According to r²SCAN+rVV10, the Fe5B2(061) surface [Cmmm, no. 65] has a surface energy of 3.00 J/m2. At the r2SCAN level, the (11-1) surface of Lu4Al2O9 [P21/c] shows a surface energy of 1.43 J/m2. At the r2SCAN level, the (211) surface of B2 NiAl [Pm-3m] (no spin) shows a surface energy of 2.07 J/m2. At the r²SCAN+rVV10 level, the Y5Cu2Te2(100) surface [Cmce, no. 64] shows a surface energy of 0.63 J/m2.